DFT results

β-silicon carbide, interstitial F, +1 charge state, excluding phonon scattering by free carriers | PBEsol (partly with r2SCAN force constants) + T-matrix and Boltzmann transport (remark: the same calculation in r2SCAN missed its lab check on dopants that give free carriers; the defect's scattering is probably a little low; may not be converged in the phonon mesh; from a small supercell, whose images affect the defect strongly; rough, as an atom is too loosely held to be harmonic) | phononic thermal conductivity at 300 K with 1 × 10¹⁷ defects per cubic centimeter 482 W m-1 K-1 | κ_lat(300 K) at a defect concentration of 1×10¹⁸ cm⁻³ 476 W m-1 K-1 | κph (T = 300 K, n_def = 1 × 10¹⁹ cm⁻³) 431 W m-1 K-1 | lattice thermal conductivity κL (300 K, 1e20 defects/cm³) 281 W m-1 K-1 | lattice thermal conductivity κL (300 K, 1e21 defects/cm³) 127 W m-1 K-1
ZnInGaO4 (indium gallium zinc oxide) [R3m], P substitutional on O, ordered model, O site with 3 Ga and 1 Zn neighbors, q = -1, defect density 1e20 cm⁻³, without phonon-carrier scattering, isotropic average | PBEsol (partly with r2SCAN force constants) + T-matrix and Boltzmann transport (remark: the same calculation in r2SCAN missed its lab check on dopants that give free carriers; the defect's scattering is probably a little low; the real, disordered material conducts heat much less well) | κph at 300 K for a 20 nm phonon-boundary scattering length 4.34 W m-1 K-1 | κph at 300 K for a 100 nm phonon-boundary scattering length 6.72 W m-1 K-1 | κph at 300 K for a 1000 nm phonon-boundary scattering length 10.6 W m-1 K-1
C [Fd-3m], Na on C's site, neutral, 3 unpaired electrons | HSE06 (partly with r2SCAN force constants) + T-matrix and Boltzmann transport (remark: the same calculation in r2SCAN missed its lab check; leaves out scattering by the defect's spin or reorientation; from a small supercell, whose images affect the defect strongly; rough, as an atom is too loosely held to be harmonic) | phononic thermal conductivity at 300 K with 1 × 10¹⁷ defects per cubic centimeter 2580 W m-1 K-1 | κ_lat(300 K) at a defect concentration of 1×10¹⁸ cm⁻³ 2440 W m-1 K-1 | κph (T = 300 K, n_def = 1 × 10¹⁹ cm⁻³) 1750 W m-1 K-1 | lattice thermal conductivity κL (300 K, 1e20 defects/cm³) 595 W m-1 K-1
alpha-aluminum oxide, Cd substitutional on Al, charge state -1, free-carrier scattering neglected, defect concentration 1 × 10²⁰ cm⁻³, directionally averaged | PBEsol (partly with r2SCAN force constants) + T-matrix and Boltzmann transport (remark: the same calculation in r2SCAN missed its lab check on dopants that give free carriers; may not be converged in the phonon mesh) | lattice thermal conductivity at 300 K with defect scattering from the mass difference only 28.4 W m-1 K-1
beta-Ga2O3 [C2/m], Se on O's site, threefold (two octahedral Ga neighbors) O site, neutral, averaged over directions | r2SCAN + T-matrix and Boltzmann transport (remark: this method missed its lab check) | phononic thermal conductivity at 300 K with 1 × 10¹⁷ defects per cubic centimeter 18.7 W m-1 K-1 | κ_lat(300 K) at a defect concentration of 1×10¹⁸ cm⁻³ 18.7 W m-1 K-1 | κph (T = 300 K, n_def = 1 × 10¹⁹ cm⁻³) 18.4 W m-1 K-1 | lattice thermal conductivity κL (300 K, 1e20 defects/cm³) 16.3 W m-1 K-1 | lattice thermal conductivity κL (300 K, 1e21 defects/cm³) 10.3 W m-1 K-1
zinc blende boron nitride, interstitial C, q = +1, 1 unpaired spin, defect density 1e20 cm⁻³, without phonon-carrier scattering | HSE06 (partly with r2SCAN force constants) + T-matrix and Boltzmann transport (remark: the same calculation in r2SCAN missed its lab check on dopants that give free carriers; the defect's scattering is probably a little low; leaves out scattering by the defect's spin or reorientation; from a small supercell, whose images affect the defect strongly) | κph at 300 K for a 20 nm phonon-boundary scattering length 55.2 W m-1 K-1 | κph at 300 K for a 100 nm phonon-boundary scattering length 129 W m-1 K-1 | κph at 300 K for a 1000 nm phonon-boundary scattering length 236 W m-1 K-1
GaN (gallium nitride), Sr substitutional on Ga, charge state -1, free-carrier scattering neglected, directionally averaged | PBEsol (partly with r2SCAN force constants) + T-matrix and Boltzmann transport (remark: the same calculation in r2SCAN missed its lab check on dopants that give free carriers; the defect's scattering is probably a little low; from a small supercell, whose images affect the defect strongly) | phononic thermal conductivity at 300 K with 1 × 10¹⁷ defects per cubic centimeter 224 W m-1 K-1 | κ_lat(300 K) at a defect concentration of 1×10¹⁸ cm⁻³ 217 W m-1 K-1 | κph (T = 300 K, n_def = 1 × 10¹⁹ cm⁻³) 180 W m-1 K-1 | lattice thermal conductivity κL (300 K, 1e20 defects/cm³) 95.6 W m-1 K-1 | lattice thermal conductivity κL (300 K, 1e21 defects/cm³) 30.8 W m-1 K-1
AlN (aluminum nitride), C substitutional on N, neutral defect, S = 1/2, concentration 1 × 10²⁰ cm⁻³, directionally averaged | HSE06 (partly with r2SCAN force constants) + T-matrix and Boltzmann transport (remark: the same calculation in r2SCAN missed its lab check; leaves out scattering by the defect's spin or reorientation; from a small supercell, whose images affect the defect strongly) | lattice thermal conductivity at 300 K with defect scattering from the mass difference only 339 W m-1 K-1 | lattice thermal conductivity at 300 K with defect scattering from force-constant changes only 150 W m-1 K-1
wurtzite beryllium oxide, Hf substitutional on Be, charge state +2, free-carrier scattering neglected, defect concentration 1 × 10²⁰ cm⁻³, directionally averaged | PBEsol (partly with r2SCAN force constants) + T-matrix and Boltzmann transport (remark: the same calculation in r2SCAN missed its lab check on dopants that give free carriers; rough, as a distortion around the defect is nearly unstable) | lattice thermal conductivity at 300 K with defect scattering from the mass difference only 182 W m-1 K-1
Si (silicon), substitutional Ir, +1 charge state, excluding phonon scattering by free carriers | PBEsol (partly with r2SCAN force constants) + T-matrix and Boltzmann transport (remark: the same calculation in r2SCAN missed its lab check on dopants that give free carriers; rough, as it's largely extrapolated to long waves; from a small supercell, whose images affect the defect strongly) | lattice thermal conductivity κL (300 K, 1e21 defects/cm³) 14.6 W m-1 K-1
monoclinic HfO2 [P21/c], As on O's site, threefold O site, charge -1, As relaxed off the site, no free-carrier scattering, 1e20 defects/cm³, averaged over directions | HSE06 (partly with r2SCAN force constants) + T-matrix and Boltzmann transport (remark: the same calculation in r2SCAN missed its lab check on dopants that give free carriers; the host's anharmonic force constants fit less well than usual) | lattice thermal conductivity at 300 K with defect scattering from the mass difference only 12.5 W m-1 K-1
beta-silicon nitride, P substitutional on Si, 1×10²⁰ cm⁻³ defects in the -1 charge state, P displaced on relaxation into an interstitial–vacancy-like pair, without phonon–carrier scattering | PBEsol (partly with r2SCAN force constants) + T-matrix and Boltzmann transport (remark: the same calculation in r2SCAN missed its lab check on dopants that give free carriers; the defect's scattering is probably a little low; this method makes the pure crystal's conductivity far too high) | phonon thermal conductivity normal to the c-axis at 300 K 69.2 W m-1 K-1 | phonon thermal conductivity parallel to the c-axis at T = 300 K 139 W m-1 K-1
zinc-blende InAs [F-43m], Er on In's site, neutral, 1e20 defects/cm³ | r2SCAN + T-matrix and Boltzmann transport (remark: this method missed its lab check; the host's gap nearly or wholly closes in this functional) | lattice thermal conductivity at 300 K with defect scattering from the mass difference only 20.4 W m-1 K-1 | lattice thermal conductivity at 300 K with defect scattering from force-constant changes only 14.6 W m-1 K-1
diamond-cubic Ge [Fd-3m], Zn on Ge's site, charge -2, no free-carrier scattering | PBEsol (partly with r2SCAN force constants) + T-matrix and Boltzmann transport (remark: the same calculation in r2SCAN missed its lab check on dopants that give free carriers; the host's gap nearly or wholly closes in this functional; sensitive to a small gap between the defect's levels) | phononic thermal conductivity at 300 K with 1 × 10¹⁷ defects per cubic centimeter 49.9 W m-1 K-1 | κ_lat(300 K) at a defect concentration of 1×10¹⁸ cm⁻³ 49.7 W m-1 K-1 | κph (T = 300 K, n_def = 1 × 10¹⁹ cm⁻³) 47.7 W m-1 K-1 | lattice thermal conductivity κL (300 K, 1e20 defects/cm³) 38.0 W m-1 K-1 | lattice thermal conductivity κL (300 K, 1e21 defects/cm³) 20.7 W m-1 K-1